| compound | space group | case | theory | remark | isotropic ⁶⁹Ga hyperfine coupling a [MHz] | axial ⁶⁹Ga hyperfine coupling b (A∥ = a + 2b) [MHz] |
|---|---|---|---|---|---|---|
| wurtzite GaN | P63mc | B on Ga's site next to Mn on Ga's site, charge -1, spin 5/2, about C1 symmetry, nucleus: Ga with 4 N at 1.91 to 1.96 Å, 3.25 Å from the atom with the most spin | HSE06 | the isotropic part lacks core polarization | 9.30 | 0.60 |
| monoclinic gallia | - | Be on the Ga site adjacent to Si on the Ga site (BeGa–SiGa), charge +1, spin 1/2, on the Ga site with 4 O at a mean 1.84 Å and the Ga site with 4 O at a mean 1.84 Å, about Cs symmetry, nucleus: Ga with 6 O at 1.92 to 2.08 Å, 4.2 Å from the atom with the most spin, mean of 2 alike | r²SCAN on HSE06 geometries | the isotropic part lacks core polarization; in a test radical the isotropic part was over 25% off the all-electron value | -6.27 | 0.20 |
| gallium(III) arsenide | - | Ga-on-As antisite adjacent to S on the As site (GaAs–SAs), charge 0, spin 1/2, about C1 symmetry, nucleus: Ga with 1 Ga at 2.43 Å and 3 As at 2.46 to 2.51 Å, 2.43 Å from the atom with the most spin | PBEsol on HSE06 geometries | sensitive to the k-mesh; the isotropic part lacks core polarization | 142 | 15.3 |